{"formula": "H2 Ni1 O2", "case": "2D sheet", "xc": "r2SCAN meta-GGA", "thickness excluding van der Waals radii [angstrom]": 3.942, "lattice constant a [angstrom]": 3.103, "avg. NN distance at the Ni site (6 neighbors) [angstrom]": 2.056}
{"formula": "gallium sulfide GaS", "case": "2D sheet", "xc": "DFT (PBEsol)", "thickness excluding van der Waals radii [angstrom]": 4.615, "lattice constant a [angstrom]": 3.561}
{"formula": "copper oxide CuO", "case": "2D sheet, constrained to the SnO lattice", "xc": "DFT (PBEsol)", "remark": "doubtful", "thickness excluding van der Waals radii [angstrom]": 0.548}
{"formula": "Br1 I1 O1 Ta1", "case": "2D sheet", "xc": "DFT (PBE)", "thickness excluding van der Waals radii [angstrom]": 4.640, "lattice constant a [angstrom]": 3.889, "b-axis length [angstrom]": 7.200}